Within DFT (PBE), triclinic AsBrPb4Te2 (P1) (P1 atomic arrangement) is found to have a density ρ of 7.613 g cm⁻³, an average nearest-neighbor distance of 3.080 Å, a unit-cell edge length a of 7.895 Å, a unit cell dimension b of 9.132 Å and a length of lattice vector c of 9.181 Å.
tetragonal GeO4Zr (I-4m2) was studied in DFT (PBEsol), where its density ρ equals 5.062 g cm⁻³, its average nearest-neighbor distance equals 1.931 Å, its unit-cell edge length a equals 3.819 Å, its length of lattice vector c equals 10.25 Å and its mean distance between the germanium site and the 6 closest atoms equals 1.929 Å.
rhombohedral CoPtSi4 (R-3m) was studied in DFT (r2SCAN), where its density ρ equals 7.162 g cm⁻³, its average nearest-neighbor distance equals 2.322 Å, its unit-cell edge length a equals 3.879 Å, its length of lattice vector c equals 39.11 Å and its mean distance between the platinum site and the 8 closest atoms equals 2.476 Å.
Within DFT (PBE), cubic CoCu2Ru (Fm-3m) is found to have a density ρ of 9.568 g cm⁻³, an average nearest-neighbor distance of 2.529 Å, a unit-cell edge length a of 5.841 Å and a mean distance between the copper site and the 8 closest atoms of 2.529 Å.
MoSi2 (Fm-3m) was studied in DFT (PBEsol), where its density ρ equals 5.181 g cm⁻³, its average nearest-neighbor distance equals 2.511 Å, its unit-cell edge length a equals 5.799 Å and its d_min(Mo–any atom) equals 2.511 Å. When MoSi2 (tetragonal, I4/mmm) is measured, the density is 6.24 g/cm³ (theoretical density).
Within rev-vdW-DF2, trigonal Hf2PtS2Se4 (P3m1) is found to have a density ρ of 7.564 g cm⁻³, an average nearest-neighbor distance of 2.571 Å, a unit-cell edge length a of 3.683 Å, a length of lattice vector c of 17.42 Å and a mean distance between the hafnium site and the 6 closest atoms of 2.638 Å.
Within DFT (PBEsol), rhombohedral AsAu2Cl (R3m) is found to have a density ρ of 9.087 g cm⁻³, an average nearest-neighbor distance of 2.411 Å, a unit-cell edge length a of 3.682 Å, a length of lattice vector c of 23.54 Å and a mean distance between the arsenic site and the 4 closest atoms of 2.456 Å.
Within DFT (r2SCAN), tetragonal CCa4Cl4 (I4/mmm) is found to have a density ρ of 2.650 g cm⁻³, an average nearest-neighbor distance of 2.726 Å, a unit-cell edge length a of 5.269 Å, a length of lattice vector c of 14.18 Å and an average first-shell bond length around the Ca site of 2.589 Å.
Ac2ZnPb (Fm-3m) was studied in DFT (r2SCAN), where its density ρ equals 9.062 g cm⁻³, its average nearest-neighbor distance equals 3.510 Å, its unit-cell edge length a equals 8.106 Å and its mean distance between the lead site and the 8 closest atoms equals 3.510 Å.
Within DFT (PBEsol), hexagonal Ag2AlBC2 (P-6m2) is found to have a density ρ of 6.455 g cm⁻³, an average nearest-neighbor distance of 2.104 Å, a unit-cell edge length a of 3.108 Å, a length of lattice vector c of 8.538 Å and a mean distance between the silver site and the 18 closest atoms of 2.895 Å.
monoclinic ordered Mg0.5Zn0.5O (Cm) was studied in DFT (PBE), where its density ρ equals 4.122 g cm⁻³, its average nearest-neighbor distance equals 1.990 Å, its unit-cell edge length a equals 10.46 Å, its unit cell dimension b equals 6.582 Å, its length of lattice vector c equals 7.725 Å and its β (conventional cell) equals 132.5 degrees.
tetragonal ordered BaZr0.5Ti0.5O3 (P4/mmm) was studied in DFT (LDA), where its density ρ equals 6.359 g cm⁻³, its average nearest-neighbor distance equals 2.152 Å, its unit-cell edge length a equals 4.064 Å, its length of lattice vector c equals 8.059 Å and its mean distance between the barium site and the 4 closest atoms equals 2.802 Å.